With PBE0-D3(BJ)//ωB97X-D3(BJ), we obtain for the gas-phase dissociative electron attachment e⁻ + WO2(NMe2)2 → WO(NMe2)2⁻ + O (remark: not checked against measurements) a thermodynamic energy threshold E_thr at 0 K of 6.84 eV. Calculations on the gas-phase EI fragmentation InCl2(NiPr2) + e⁻ → [InCl(NiPr2)]⁺ + Cl + 2e⁻ with r²SCAN-D4//ωB97X-D3(BJ) (remark: not checked against measurements) yield a thermodynamic energy threshold E_thr at 0 K of 10.39 eV. With r²SCAN-D4//ωB97X-D3(BJ), we obtain for the gas-phase dissociative ionization e⁻ + Ru(cod)(CO)2 → Ru(cod)(CO) + CO⁺ + 2 e⁻ (cod: 1,5-cyclooctadiene) (remark: not checked against measurements) a thermodynamic energy threshold E_thr at 0 K of 15.87 eV. With PBE0-D3(BJ)//ωB97X-D3(BJ), we obtain for SnF4⁻ formation from gaseous SnF4(OH2) by electron-induced dipolar dissociation with loss of H2O⁺ (remark: not checked against measurements) a thermodynamic energy threshold E_thr at 0 K of 10.59 eV. Calculations on the gas-phase dissociative ionization e⁻ + SiCpF → SiF + Cp⁺ + 2 e⁻ with PBE0-D3(BJ)//ωB97X-D3(BJ) (remark: not checked against measurements) yield a thermodynamic energy threshold E_thr at 0 K of 11.55 eV. Calculations on the gas-phase dissociative electron attachment e⁻ + ZrCl2(OMe)2 → ZrCl2(OMe)⁻ + OCH3 with PBE0-D3(BJ)//ωB97X-D3(BJ) (remark: not checked against measurements) yield a thermodynamic energy threshold E_thr at 0 K of 3.96 eV. With PBE0-D3(BJ)//ωB97X-D3(BJ), we obtain for the gas-phase ion-pair dissociation e⁻ + GeCl2Br2 → GeClBr2⁺ + Cl⁻ + e⁻ (remark: not checked against measurements) a thermodynamic energy threshold E_thr at 0 K of 8.36 eV. Calculations on the reaction Pt(OAc)(g) + e⁻ → Pt(g) + OAc⁺(g, rearranged) + 2e⁻ with r²SCAN-D4//ωB97X-D3(BJ) (remark: not checked against measurements; a ground state's spin is unsure) yield a thermodynamic energy threshold E_thr at 0 K of 10.93 eV.